Simulation summary

formula & system & functional & remark & result \\
\hline
heterogeneous reaction Mo(PF$_3$)$_6$(gas) + 2 SiHCl$_3$(gas) + 2 H$_2$(gas) → MoSi$_2$(solid) + 6 PF$_3$(gas) + 6 HCl(gas) & - & ωB97M-V with measured sublimation enthalpies and rev-vdW-DF2's formation energy of the solid & this method missed its lab check & reaction enthalpy at 298 K 5.39 eV \\
reaction Rh(EtCp)* → Rh* + (EtCp)* on Rh(211) & - & optB88-vdW//rev-vdW-DF2 & this method puts whole depositions too far uphill & reaction energy (each species adsorbed separately) 0.11 eV \\
amorphous In-Ga-Zn oxide (In:Ga:Zn = 2:1:3) & O atom (bonded to 2 In and 1 Zn at 1.97 to 2.10 Å), defect-free, quenched sample 2 & r²SCAN with semicore states & such values missed their lab check; a learned potential made the glass & quadrupole coupling C_Q of ¹⁷O -4.40 MHz \\
amorphous 1:4:1 indium-gallium-zinc oxide & Ga atom (bonded to 4 O; 2.42 Å from the defect) (the lower in coupling of 2 such) at interstitial H (charge -1; as a hydroxyl; nearest metals Ga at 2.4 Å, Ga at 2.4 Å, Ga at 2.4 Å, Ga at 2.5 Å and Ga at 2.8 Å) & HSE06 on r²SCAN geometries & such values missed their lab check; a learned potential made the glass; it may ionize in a larger cell; metals trap two of the electrons, and in HSE06 such forms are almost never as stable as charge +1 & quadrupole coupling C_Q of ⁷¹Ga -19.0 MHz \\
π-Mg$_3$FeAl$_9$Si$_5$ & r²SCAN geometry & LAK & - & ballistic conductance per area (across the (0001) plane) 0.229 ×10¹⁵ S/m²; ballistic conductance per area (across the (10-10) plane) 0.241 ×10¹⁵ S/m²; ballistic conductance per area (across the (11-20) plane) 0.245 ×10¹⁵ S/m²; ballistic conductance per area (across the (10-11) plane) 0.243 ×10¹⁵ S/m² \\
amorphous HfO2 with 6.7 OH per nm² & reaction O-H* + MoCl5 → O-MoCl4* + HCl at a full inhibitor layer of (dimethylamino)trimethylsilane (bound by SiMe3(NMe2) + H* → SiC3H9* + C2H7N; 2.5 per nm²), 1.19 nm² cell & rev-vdW-DF2//r²SCAN+rVV10 & not checked against measurements; a product has no bond to the surface, and might desorb; a surface atom is drawn up, over an unknown barrier; one patch of a glass that a learned potential made; the separated products may be too high & reaction energy (from the separated reactants to the separated products) -0.88 eV \\
clean NiAl(110) surface & surface Ni atom (bonded to 6 Al and 4 Ni, and to C of the adsorbate; 0.1 Å below the adsorbate-free surface's top heavy atom; one of 2 alike) beside reacted GaMe3 (split into C2H6Ga (on Ni) and CH3 (on Al and Ni)), 1.08 nm⁻² coverage & RPBE ΔSCF on r²SCAN+rVV10 geometries & its lab check passed, but had no case like this; other products may be lower & core-level Ni 2p3/2 binding energy (from the Fermi level, calibrated to one measured line) 852.59 eV; core-level Ni 2p3/2 binding-energy shift (relative to the substrate's own line) -0.28 eV \\
surface reaction CH$_3$C(CH$_3$)O* → CH$_3$CCH$_3$* + O* on the Al-terminated γ-TiAl(110) surface & - & harmonic transition-state theory on r²SCAN+rVV10//rev-vdW-DF2 & the same calculation in rev-vdW-DF2 missed its lab check on barriers; the slab's lower magnetic state isn't used & log10 of the forward rate constant in s⁻¹ (200 °C) 11.7; log10 of the forward rate constant in s⁻¹ (300 °C) 12.0; log10 of the forward rate constant in s⁻¹ (400 °C) 12.3; log10 of the reaction probability per collision from the gas (300 °C) 0.0 \\